{"compound": "capacitor at V = 0 (film: wurtzite Al₀.₈₆B₀.₁₄N (0001), both electrodes: NbN (111) with Nb termination)", "system": "single-domain film of 8 cation layers, zigzag-chain ordering of the minority cation, NaCl-type NbN coherently strained to the film", "method": "r²SCAN+rVV10", "remark": "not checked against measurements; an electrode reconstructed; an interface reacted", "out-of-plane polarization in the film's middle as a share of the bulk's [%]": 101}
{"compound": "non-crystalline In-Zn oxide of metal composition In:Zn = 1:5", "system": "Zn atom (bonded to 4 O; 3.63 Å from the defect) at interstitial H (charge -1; as H on metal; nearest metals Zn at 1.6 Å, Zn at 1.7 Å, Zn at 2.4 Å, Zn at 2.5 Å and In at 3.1 Å)", "method": "HSE06 on r²SCAN geometries", "remark": "such values missed their lab check; a learned potential made the glass; usually not the lowest form at this charge", "quadrupole coupling C_Q of ⁶⁷Zn [MHz]": -17.5}
{"compound": "MoO₂Cl₂ adsorbed on fluorinated rutile GeO₂(110) with 5.6 terminal and 5.6 bridging F per nm²", "system": "coverage 0.93 per nm², reacted: MoO2FCl2 (with F from the surface, on Ge)", "method": "rev-vdW-DF2//r²SCAN+rVV10", "remark": "not checked against measurements; depends on the slab's thickness; other products may be lower", "reactive adsorption energy from the gas (negative if exothermic) [eV]": -0.44}
{"compound": "non-crystalline Ga-Zn oxide of metal composition Ga:Zn = 2:1", "system": "Ga atom (neighbours O at 1.83, 1.85 and 1.93 Å; nearest metal Zn at 2.96 Å; 1.9 Å from the defect) with the most spin in its sphere at an O vacancy holding one H (charge 0; as H on metal; the missing O was bonded to 2 Ga and 1 Zn; nearest metals Ga at 1.7 Å, Ga at 1.9 Å, Zn at 2.0 Å, Zn at 3.1 Å and Ga at 3.3 Å)", "method": "DFT (r2SCAN)", "remark": "not checked against measurements; a learned potential made the glass; it may ionize in a larger cell; this method's Ga and In couplings were 30 to 70% too small in two measured radicals; the isotropic part lacks core polarization; this form is never the stable one in HSE06", "isotropic ⁶⁹Ga hyperfine coupling [MHz]": 2960, "principal ⁶⁹Ga hyperfine value (smallest in size) [MHz]": 2881, "principal ⁶⁹Ga hyperfine value (middle in size) [MHz]": 2883, "principal ⁶⁹Ga hyperfine value (largest in size) [MHz]": 3116}
{"compound": "entrance-channel complex of the gas-phase Ta(CH₃O)₂(OH)₃ + H₂O → Ta(CH₃O)(OH)₄ + CH₃OH protolysis", "system": "spin singlet", "method": "PBE0-D3(BJ)//ωB97X-D3(BJ)", "remark": "not checked against measurements", "enthalpy at 298 K relative to the separated reactants [kJ/mol]": -36.7}
{"compound": "low quartz (SiO₂)", "system": "carbon replacing silicon adjacent to tin replacing silicon, ground-state structure at each charge state q", "method": "DD-r²SCAN", "remark": "not checked against measurements", "relaxation volume (charge 0) [Å³]": -14.9, "slope of the formation energy with tensile biaxial strain in the (001) plane (charge 0) [meV/%]": 57, "slope of the formation energy with tensile strain under uniaxial stress along [100] (charge 0, minimum over orientations) [meV/%]": -20, "slope of the formation energy with tensile strain under uniaxial stress along [100] (charge 0, maximum over orientations) [meV/%]": 80}
{"compound": "amorphous Ga-Zn oxide (Ga:Zn = 5:1)", "system": "O atom (bonded to 3 Ga at 1.87 to 1.93 Å), defect-free, quenched sample 7", "method": "HSE06 on r²SCAN geometries", "remark": "such values missed their lab check; a learned potential made the glass", "quadrupole coupling C_Q of ¹⁷O [MHz]": 5.79}
{"compound": "bare Ir(111) slab", "system": "intact adsorbed BMe3, at a coverage of 0.98/nm²", "method": "r²SCAN on r²SCAN+rVV10 geometries", "remark": "at best metastable, as a reacted form is lower", "work function with the adsorbate [eV]": 4.46}
{"compound": "the reaction N2H4* → 2 NH2* on Rh(211) precovered with 1.7 (MeCp) per nm²", "system": "1.78 nm² cell", "method": "harmonic transition-state theory on optB88-vdW//rev-vdW-DF2", "remark": "the same calculation in rev-vdW-DF2 missed its lab check on clean surfaces' barriers; the layer has a lower arrangement that the search missed; any barrier to entering the layer is left out", "log10 of the reaction probability per collision from the gas (300 °C, if the layer doesn't block it)": 0.0}
{"compound": "gaseous triplet Pt(CH3S)F5", "method": "ωB97X-D3(BJ)", "remark": "a species has a lower, rearranged form; a species is a high-lying triplet, not what would really form", "dipole moment [D]": 8.60}
{"compound": "monoclinic HfO₂", "space_group": "P2₁/c, #14", "system": "tungsten replacing hafnium adjacent to a vacancy on the hafnium sublattice, charge -3, spin 1/2, about C1 symmetry, nucleus: O with 3 Hf at 2.08 to 2.27 Å and 1 W at 2.31 Å, 2.31 Å from the atom with the most spin", "method": "DD-PBE0 on HSE06 geometries", "isotropic ¹⁷O hyperfine coupling a [MHz]": -3.67, "axial ¹⁷O hyperfine coupling b (A∥ = a + 2b) [MHz]": -3.09, "quadrupole coupling eQVzz/h of ¹⁷O [MHz]": -1.19, "net spin on the atom (in its Voronoi cell) [electrons]": 0.027}
{"compound": "non-crystalline In–Ga–Zn oxide with [In]:[Ga]:[Zn] = 1:3:6", "system": "O atom (neighbours Zn at 1.95 Å (which has 4 O), In at 2.11 Å (6 O), In at 2.13 Å (5 O)), non-defective cell, melt-quench realization 7", "method": "HSE06 ΔSCF on r²SCAN geometries", "remark": "not checked against measurements; a learned potential made the glass", "core-level O 1s binding-energy shift (relative to its element's mean in the defect-free film) [eV]": -1.24}
{"compound": "Ge on Ru's site in amorphous Ru37Ta37N26", "system": "mean over sites", "method": "RPBE on r²SCAN geometries", "remark": "not checked against measurements; a learned potential made the glass; some hops differ from the host atom's; only 1 site gave a value; sites were chosen for an easy hop of the host's atom", "binding energy to a neighbouring Ru vacancy (positive if they attract) [eV]": -0.12}
{"compound": "threefold-coordinated Ge atom with one dangling bond and three Ge neighbours, near the interface between Al₂O₃ and Ge(001)", "system": "0.7 Å into the Ge from interface 1, the upper (001) face of Ge against Al2O3, total charge 0, reaction: among the atoms of Ge• + HCl, a step that breaks Ge-Ge, O-H and O-Al and forms Ge-H and Ge-Cl", "method": "hybrid DFT (HSE06)", "remark": "one path at one site in one model; a more direct path may be much lower; not checked against measurements", "reverse barrier [eV]": 0.56}
{"compound": "Si(110):F (1 F per top Si)", "system": "etch step (*Si)SiF3 + F2(g) → *SiF + SiF4(g) (F2 breaking the last Si-Si back bond; once the site has reacted with 2 F2), simulation box with 1.25 nm² in-plane area", "method": "r²SCAN+rVV10", "remark": "may include the relief of strain in an etched pit", "zero-point correction to the reaction energy (from the separated reactants to the separated products) [eV]": 0.05}
{"compound": "a-In-Mg-O (In:Mg = 5:1) containing an H_i defect", "method": "DD-PBE0", "remark": "a learned potential made the glass; not checked against measurements", "standard deviation over sites of the lowest single-hop barrier (charge +1, the proton moves to another O) [eV]": 0.16}
{"compound": "Mo", "space_group": "Im-3m", "system": "ordered alloy with Mg on 1 of 16 Mo sites, neutral Mo15Mg cell of symmetry Pm-3m, in tension along [100], other stresses relaxed", "method": "DFT (r2SCAN)", "remark": "not checked against measurements; earlier instabilities weren't tested", "ideal tensile strength (first peak of the true stress) [GPa]": 26.8, "engineering tensile strain at the peak stress [%]": 13.6, "change in the ideal tensile strength from the pure host's [%]": -15.1}
{"compound": "InP", "system": "nitrogen replacing phosphorus adjacent to silicon replacing indium, charge +1, C3v symmetry, local vibrational mode: the 5th highest of 6, in a phonon gap", "method": "DFT (r2SCAN)", "share of the mode's kinetic energy (on the defect's Si)": 0.27, "share of the mode's kinetic energy (on a P 2.37 Å from the defect's Si, the highest in share of 3 such)": 0.16, "share of the mode's kinetic energy (on a P 2.37 Å from the defect's Si, the 2nd highest in share of 3 such)": 0.13, "share of the mode's kinetic energy (on a P 2.37 Å from the defect's Si, the 3rd highest in share of 3 such)": 0.13, "share of the mode's kinetic energy (on the defect's N)": 0.12, "share of the mode's kinetic energy (on an In 2.42 Å from the defect's N, the higher in share of 2 such)": 0.02}
{"compound": "non-crystalline In-Zn oxide of metal composition In:Zn = 1:2", "system": "Zn atom (bonded to 4 O; 3.76 Å from the defect) at an O vacancy (charge +2; the missing O was bonded to 2 In and 2 Zn; nearest metals Zn at 2.2 Å, In at 2.5 Å, Zn at 2.6 Å, In at 2.6 Å and Zn at 3.3 Å)", "method": "DFT (r2SCAN)", "remark": "such values missed their lab check; a learned potential made the glass", "quadrupole coupling C_Q of ⁶⁷Zn [MHz]": 16.6, "field-gradient asymmetry η": 0.51}
{"compound": "lone Hf ad-atom directly on RuAl(110), with no layer in between", "method": "transition-state theory on r²SCAN+rVV10 with rev-vdW-DF2's prefactor", "remark": "this method missed its lab check on barriers; the slab's magnetism may be an artefact", "rate per path of hopping in the easiest direction (25 °C) [s⁻¹]": 7e-12, "rate per path of hopping in the easiest direction (100 °C) [s⁻¹]": 3.9e-07, "rate per path of hopping in the easiest direction (250 °C) [s⁻¹]": 0.097, "rate per path of hopping in the easiest direction (400 °C) [s⁻¹]": 96}
{"compound": "surface reaction CCHCHC(O)CCHCHC_ads → CCHCHCCO_ads + CHCHC_ads over Pt(111)", "method": "harmonic transition-state theory on r²SCAN+rVV10//rev-vdW-DF2", "remark": "the same calculation in rev-vdW-DF2 missed its lab check on barriers", "log10 of the forward rate constant in s⁻¹ (200 °C)": -0.2, "log10 of the forward rate constant in s⁻¹ (300 °C)": 2.3, "log10 of the forward rate constant in s⁻¹ (400 °C)": 4.1, "log10 of the backward rate constant in s⁻¹ (300 °C, per site at unit coverages)": -1.5}
{"compound": "Janus monolayer SnSiS₂ of SnS type with Si–S in the top sublayer and Sn–S in the bottom sublayer", "system": "in a form with the cell's two metals shifted opposite ways, on the polar form's lattice", "method": "r²SCAN+rVV10", "remark": "not checked against measurements; the gap closes away from the polar form, so it's sensitive to the k-mesh", "energy relative to the polar form [meV per 4-atom cell]": 248.85}
{"compound": "BN", "space_group": "F-43m", "system": "Cl on N's site, neutral", "method": "DFT (PBEsol)", "remark": "from a small supercell, whose images affect the defect strongly", "on-site force constant of Cl (softest direction) [eV/Å²]": 23.7, "on-site force constant of Cl (intermediate direction) [eV/Å²]": 28.6, "on-site force constant of Cl (stiffest direction) [eV/Å²]": 29.4}
{"compound": "HfZrO4", "space_group": "Pc", "system": "interstitial N, net spin 0 μB at charge +3 and 1 μB at charge +2, in a metastable form at charge +2", "method": "DD-r²SCAN", "remark": "such values missed their lab check", "vertical emission energy if radiative (electron capture at charge +3) [eV]": 0.49}